Simulation summary

With r2SCAN+rVV10, we obtain for the reaction Si-N + H2 → Si-H + H-N of one molecule with one Si-N bond in vitreous Si2N2O (at one 1.75 Å bond picked as typical, with the attacked Si bonded to 1 O and 3 N, and the leaving N to 3 Si at angles of 119° and 132° to the bond, before the molecule comes) (remark: a learned potential made the glass) a net Bader charge of the silicon atom under attack of 3.13 e and a q_Bader(leaving N) of -2.33 e.
With r2SCAN+rVV10, we obtain for the reaction Si-O + HF → Si-F + H-O of one molecule with one Si-O bond in organosilicate glass (SiCOH) with 25% of its bridges as Si-CH2-Si (Si32C16O48H32 model) (after reaction at a single site chosen for low TS energy (bond length 1.63 Å, attacked Si bound to 3 O and 1 C, leaving O bound to 2 Si at 138° to the reacting bond)) (remark: the glass is a bond-switching model) a net Bader charge of the silicon atom under attack of 3.15 e, a q_Bader(leaving O) of -1.48 e, a Bader charge q of the F from the incoming molecule of -0.85 e and a Bader charge on the transferred H atom of 0.66 e.
With r2SCAN+rVV10, we obtain for the reaction Si-O + H2O → Si-OH + H-O of one molecule with one Si-O bond in vitreous MgSiO3 (at one 1.61 Å bond picked as typical, with the attacked Si bonded to 4 O, and the leaving O to 1 Si and 3 Mg at angles of 82°, 99° and 113° to the bond, before the molecule comes) (remark: a learned potential made the glass) a net Bader charge of the silicon atom under attack of 3.22 e and a q_Bader(leaving O) of -1.63 e.
With r2SCAN+rVV10, we obtain for the reaction Si-O + H2O → Si-OH + H-O of one molecule with one Si-O bond in amorphous Hf2Si2O5N2 (at one 1.7 Å bond picked as typical, with the attacked Si bonded to 3 O and 1 N, and the leaving O to 2 Si and 1 Hf at angles of 121° and 127° to the bond, before the molecule comes) (remark: a learned potential made the glass) a net Bader charge of the silicon atom under attack of 3.20 e and a q_Bader(leaving O) of -1.63 e.
With r2SCAN+rVV10, we obtain for the reaction Si-O + HBr → Si-Br + H-O of one molecule with one Si-O bond in low-k organosilicate glass (SiCOH) with a 2:3 CH3:Si ratio (Si27C18O45H54 supercell) (saddle-point configuration for one bond chosen for a low-lying TS, originally 1.63 Å long, with target Si attached to 3 O and 1 C and departing O to 2 Si at 140° relative to the bond) (remark: the glass is a bond-switching model) a net Bader charge of the silicon atom under attack of 3.00 e, a q_Bader(leaving O) of -1.51 e, a Bader charge q of the Br from the incoming molecule of -0.68 e and a Bader charge on the transferred H atom of 0.65 e.
Calculations on the reaction Si-N + H2O → Si-OH + H-N of one molecule with one Si-N bond in amorphous SiBCN with 8% H (modelled as Si28B24N54C8H10) (at one 1.71 Å bond picked as typical, with the attacked Si bonded to 3 N and 1 C, and the leaving N to 1 H and 2 Si at angles of 114° and 128° to the bond, before the molecule comes) with r2SCAN+rVV10 (remark: the glass is a bond-switching model) yield a net Bader charge of the silicon atom under attack of 3.03 e and a q_Bader(leaving N) of -2.01 e.
Calculations on the reaction Si-C + HCl → Si-Cl + H-C of one molecule with one Si-C bond in Si36N22C28H54 model of a-SiCN:H at 39 at% H (at one 1.89 Å bond picked for a low transition state and for a low product, with the attacked Si bonded to 1 H, 1 N and 2 C, and the leaving C to 1 H and 3 Si at angles of 90°, 110° and 146° to the bond, in the product) with r2SCAN+rVV10 (remark: the glass is a bond-switching model) yield a net Bader charge of the silicon atom under attack of 2.86 e, a q_Bader(leaving C) of -1.41 e, a Bader charge q of the Cl from the incoming molecule of -0.78 e and a Bader charge on the transferred H atom of 0.01 e.
With r2SCAN+rVV10, we obtain for the reaction Si-O + HF → Si-F + H-O of one molecule with one Si-O bond in low-density amorphous SiO2 network (after reaction at a typical 1.62 Å bond between the Si under attack (4 O neighbors) and the leaving O (2 Si neighbors, bond angle 129°)) (remark: the glass is a bond-switching model) a net Bader charge of the silicon atom under attack of 3.27 e, a q_Bader(leaving O) of -1.46 e, a Bader charge q of the F from the incoming molecule of -0.85 e and a Bader charge on the transferred H atom of 0.67 e.
Calculations on the reaction Si-O + H2 → Si-H + H-O of one molecule with one Si-O bond in Si36F8O68 model of FSG (SiOF) containing 7 atom % F (before the reactant molecule is introduced, at a 1.62 Å bond chosen as representative, target Si bound to 4 O, leaving-group O shared by 2 Si with a bridging angle of 142°) with r2SCAN+rVV10 (remark: the glass is a bond-switching model) yield a net Bader charge of the silicon atom under attack of 3.28 e and a q_Bader(leaving O) of -1.63 e.
Calculations on the reaction Si-N + HF → Si-F + H-N of one molecule with one Si-N bond in Si46N32C26H28 model of a-SiCN:H at 21 at% H (at one 1.73 Å bond picked as typical, with the attacked Si bonded to 2 N and 2 C, and the leaving N to 3 Si at angles of 121° and 122° to the bond, before the molecule comes) with r2SCAN+rVV10 (remark: the glass is a bond-switching model) yield a net Bader charge of the silicon atom under attack of 2.95 e and a q_Bader(leaving N) of -2.30 e.
Calculations on the reaction Si-C + HF → Si-F + H-C of one molecule with one Si-C bond in amorphous SiOCN with 11% H (modelled as Si40O40N18C10H14) (at one 1.86 Å bond picked as typical, with the attacked Si bonded to 2 O, 1 N and 1 C, and the leaving C to 2 H and 2 Si at angles of 109°, 110° and 112° to the bond, with the molecule beside it, before it reacts) with r2SCAN+rVV10 (remark: the glass is a bond-switching model) yield a net Bader charge of the silicon atom under attack of 3.12 e, a q_Bader(leaving C) of -1.48 e, a Bader charge q of the F from the incoming molecule of -0.78 e and a Bader charge on the transferred H atom of 0.75 e.
Calculations on the reaction Si-O + NH3 → Si-NH2 + H-O of one molecule with one Si-O bond in amorphous SiO2 with one OH group to six Si (modelled as Si36O75H6) (at one 1.64 Å bond picked for a low transition state, with the attacked Si bonded to 4 O, and the leaving O to 2 Si at an angle of 120° to the bond, in the product) with r2SCAN+rVV10 (remark: the glass is a bond-switching model) yield a net Bader charge of the silicon atom under attack of 3.24 e, a q_Bader(leaving O) of -1.51 e, a Bader charge q of the N from the incoming molecule of -1.63 e and a Bader charge on the transferred H atom of 0.66 e.
With r2SCAN+rVV10, we obtain for the reaction Si-O + HCl → Si-Cl + H-O of one molecule with one Si-O bond in organosilica glass (SiCOH) with Si:CH3 = 3:1 (model composition Si30C10O55H30) (saddle-point configuration for one bond chosen for a low-lying TS, originally 1.65 Å long, with target Si attached to 3 O and 1 C and departing O to 2 Si at 122° relative to the bond) (remark: the glass is a bond-switching model) a net Bader charge of the silicon atom under attack of 3.07 e, a q_Bader(leaving O) of -1.54 e, a Bader charge q of the Cl from the incoming molecule of -0.75 e and a Bader charge on the transferred H atom of 0.69 e.
Calculations on the reaction Si-Si + HF → Si-F + H-Si of one molecule with one Si-Si bond in a-Si:H with 10 at.% H (H12Si108 model) (at one 2.45 Å bond picked for a low transition state, with the attacked Si bonded to 4 Si, and the leaving Si to 4 Si at angles of 102°, 114° and 118° to the bond, at the transition state) with r2SCAN+rVV10 (remark: a learned potential made the glass; other bonds change too; the highest of 4 saddles; a higher saddle may lie on the way) yield a net Bader charge of the silicon atom under attack of 0.04 e, a q_Bader(leaving Si) of 0.08 e, a Bader charge q of the F from the incoming molecule of -0.78 e and a Bader charge on the transferred H atom of -0.13 e.
Calculations on the reaction Si-O + H2O → Si-OH + H-O of one molecule with one Si-O bond in organosilicate glass (SiCOH) with one methyl group to each Si (modelled as Si22C22O33H66) (at one 1.63 Å bond picked as typical, with the attacked Si bonded to 3 O and 1 C, and the leaving O to 2 Si at an angle of 130° to the bond, before the molecule comes) with r2SCAN+rVV10 (remark: the glass is a bond-switching model) yield a net Bader charge of the silicon atom under attack of 3.15 e and a q_Bader(leaving O) of -1.64 e.
With r2SCAN+rVV10, we obtain for the reaction Si-O + H2 → Si-H + H-O of one molecule with one Si-O bond in B/P co-doped amorphous silica (3 B and 2 P per 14 Si, Si28B6P4O75 supercell) (before the reactant molecule is introduced, at a 1.61 Å bond chosen as representative, target Si bound to 4 O, leaving-group O shared by 2 Si with a bridging angle of 137°) (remark: the glass is a bond-switching model) a net Bader charge of the silicon atom under attack of 3.27 e and a q_Bader(leaving O) of -1.63 e.
Calculations on the reaction Si-O + HF → Si-F + H-O of one molecule with one Si-O bond in Si30B8O72 glass (a borosilicate with cation ratio B:Si = 4:15) (in the final state, for one site chosen for a low-lying TS (bond length 1.62 Å, attacked Si neighbors: 4 O, leaving O neighbors: 2 Si, Si–O–Si angle: 130°)) with r2SCAN+rVV10 (remark: the glass is a bond-switching model; the attacked bond doesn't fully break) yield a net Bader charge of the silicon atom under attack of 3.28 e, a q_Bader(leaving O) of -1.55 e, a Bader charge q of the F from the incoming molecule of -0.87 e and a Bader charge on the transferred H atom of 0.69 e.
Calculations on the reaction Si-H + HF → Si-F + H2 of one molecule with one Si-H bond in hydrogenated amorphous silicon nitride (SiN:H) with 20% H (modelled as Si44N62H26) (at one 1.47 Å bond picked as typical, with the attacked Si bonded to H at 1.47, N at 1.74, N at 1.75 and N at 1.77 Å, and the leaving H to 1 Si, in the product) with r2SCAN+rVV10 (remark: the glass is a bond-switching model) yield a net Bader charge of the silicon atom under attack of 3.15 e and a Bader charge q of the F from the incoming molecule of -0.87 e.
With r2SCAN+rVV10, we obtain for the reaction Si-Si + NH3 → Si-NH2 + H-Si of one molecule with one Si-Si bond in amorphous SiOₓ with x = 1.5 (modelled as Si44O66) (at one 2.29 Å bond picked as typical, with the attacked Si bonded to 2 O and 2 Si, and the leaving Si to 1 O and 3 Si at angles of 101°, 104° and 110° to the bond, with the molecule beside it, before it reacts) (remark: the glass is a bond-switching model) a net Bader charge of the silicon atom under attack of 1.53 e, a q_Bader(leaving Si) of 1.20 e, a Bader charge q of the N from the incoming molecule of -1.20 e and a Bader charge on the transferred H atom of 0.40 e.
Calculations on the reaction Si-O + H2O → Si-OH + H-O of one molecule with one Si-O bond in vitreous HfSiO4 (at one 1.65 Å bond picked for a low transition state, with the attacked Si bonded to 4 O, and the leaving O to 1 Si and 2 Hf at angles of 102° and 127° to the bond, at the transition state) with r2SCAN+rVV10 (remark: a learned potential made the glass; other bonds change too; the highest of 2 saddles; the attacked bond doesn't fully break; a higher saddle may lie on the way) yield a net Bader charge of the silicon atom under attack of 3.21 e, a q_Bader(leaving O) of -1.45 e, a Bader charge q of the O from the incoming molecule of -1.31 e and a Bader charge on the transferred H atom of 0.69 e.
With r2SCAN+rVV10, we obtain for the reaction Si-N + HF → Si-F + H-N of one molecule with one Si-N bond in vitreous Si4O5N2 (at one 1.71 Å bond picked as typical, with the attacked Si bonded to 1 O and 3 N, and the leaving N to 3 Si at angles of 113° and 119° to the bond, at the transition state) (remark: a learned potential made the glass; the attacked bond doesn't fully break) a net Bader charge of the silicon atom under attack of 3.14 e, a q_Bader(leaving N) of -2.19 e, a Bader charge q of the F from the incoming molecule of -0.79 e and a Bader charge on the transferred H atom of 0.59 e.
Calculations on the reaction Si-O + H2O → Si-OH + H-O of one molecule with one Si-O bond in amorphous Al2SiO5 (at one 1.61 Å bond picked as typical, with the attacked Si bonded to 4 O, and the leaving O to 2 Si at an angle of 144° to the bond, before the molecule comes) with r2SCAN+rVV10 (remark: a learned potential made the glass) yield a net Bader charge of the silicon atom under attack of 3.25 e and a q_Bader(leaving O) of -1.64 e.
Calculations on the reaction Si-C + H2 → Si-H + H-C of one molecule with one Si-C bond in amorphous SiC:H with a hydrogen content of 42 at.% (simulation cell Si40C44H60) (at one 1.97 Å bond picked for a low transition state, with the attacked Si bonded to 3 C and 1 Si, and the leaving C to 2 H and 2 Si at angles of 103°, 110° and 130° to the bond, before the molecule comes) with r2SCAN+rVV10 (remark: the glass is a bond-switching model) yield a net Bader charge of the silicon atom under attack of 2.20 e and a q_Bader(leaving C) of -1.34 e.
Calculations on the reaction Si-Si + HF → Si-F + H-Si of one molecule with one Si-Si bond in amorphous SiO_x (x = 1.75) in a supercell of composition Si40O70 (at one 2.37 Å bond picked for a low transition state, with the attacked Si bonded to 3 O and 1 Si, and the leaving Si to 3 O and 1 Si at angles of 107°, 110° and 112° to the bond, in the product) with r2SCAN+rVV10 (remark: the glass is a bond-switching model) yield a net Bader charge of the silicon atom under attack of 3.28 e, a q_Bader(leaving Si) of 3.13 e, a Bader charge q of the F from the incoming molecule of -0.86 e and a Bader charge on the transferred H atom of -0.67 e.